First-principles data

## ordered SnSe₀.₂₅S₁.₇₅ in P3m1, freestanding sheet, 2 layers
HSE06@PBE results
calculated smallest direct gap: 2.097 eV

## CsO₃Cl in Pmn2₁
HSE06@PBE results
calculated smallest direct gap: 6.971 eV